First-principles data

According to r2SCAN, La<sub>2</sub>ZnSn<sub>2</sub> intermetallic in C2/m, monoclinic has a shear modulus μ of 36.0 GPa, a Young's modulus E of 88.4 GPa, a Poisson's ratio (μ) of 0.23, a crystal density of 6.75 g/cm^3, an inverse volume compressibility of 52.6 GPa and a universal anisotropy index (5G_V/G<sub>R</sub> + K<sub>V</sub>/K<sub>R</sub> − 6) of 0.82.
According to r2SCAN, Ba3Ag2In9 in Immm has a 5p orbital population per Ba atom (occupied states) of 5.9, a mean energy of the filled barium 5p states measured from the Fermi level of -13.83 eV, a 4d orbital population per Ag atom (occupied states) of 9.8, a mean energy of the filled silver 4d states measured from the Fermi level of -4.85 eV, a 5s orbital population per In atom (occupied states) of 1.2 and a mean energy of the filled indium 5s states measured from the Fermi level of -5.55 eV.
At the r2SCAN+rVV10 level, Sc<sub>2</sub>Po<sub>3</sub> in C2/m, monoclinic shows a Fermi-level density of states of 0.021 per eV per atom.
According to r2SCAN, K2EuNb5O15 in Pbam has a calculated minimum vertical gap between the valence and conduction bands of 0.53 eV.
According to r2SCAN, Zr<sub>2</sub>Co<sub>3</sub>Si<sub>5</sub> (zirconium cobalt silicide) in Ibam, orthorhombic has a principal EFG component V<sub>zz</sub> at the Zr site of -3.15 ×10²¹ V/m², an asymmetry parameter of the electric field gradient at Zr of 0.61, a magnitude of the Zr quadrupole coupling constant of 13.4 MHz and a highest ν<sub>NQR</sub>(Zr) of 3.78 MHz.
At the r2SCAN level, ScTiCu<sub>4</sub>Zn<sub>2</sub> intermetallic in P4/mmm, tetragonal shows a B<sub>0</sub> of 127 GPa.
According to r2SCAN, Hf<sub>3</sub>VRh<sub>2</sub> intermetallic in P4/mmm, tetragonal has a d<sub>NN</sub>(Hf–Rh) of 2.80 Å and a d<sub>NN</sub>(Hf–V) of 2.86 Å.
At the r2SCAN level, antifluorite diberyllium boride shows an unscreened Drude plasma frequency ħω_p of 9.21 eV, a position of the lowest plasmon resonance of 3.89 eV, a photon-energy span of the clear window above the plasmon of 1.67 eV, a plasmonic FOM (−Re ε/Im ε) at 633 nm of 9.9, a solar absorptivity of the opaque material of 5 % and a luminous transmittance of a 10 nm thick film of 50 %.
At the r2SCAN level, LiAgS in Cmme shows a principal EFG component V<sub>zz</sub> at the S site of -6.94 ×10²¹ V/m², an asymmetry parameter of the electric field gradient at S of 0.57, a magnitude of the S quadrupole coupling constant of 11.6 MHz and a highest ν<sub>NQR</sub>(S) of 6.13 MHz.
According to r2SCAN, Ca<sub>2</sub>Au<sub>4</sub>AlSi<sub>3</sub> (calcium gold aluminum silicide) in P-4m2, tetragonal has a worst-axis resistivity scaling figure of merit ρ<sub>0</sub> × λ of 14.1 ×10⁻¹⁶ Ω m².
At the HSE06 level, RuNbO<sub>4</sub> (ruthenium niobium oxide) in I4<sub>1</sub>md, tetragonal shows a calculated minimum vertical gap between the valence and conduction bands of 1.46 eV.
According to r2SCAN, RhPt<sub>2</sub>Au intermetallic in R-3m, rhombohedral has a B<sub>0</sub> of 214 GPa.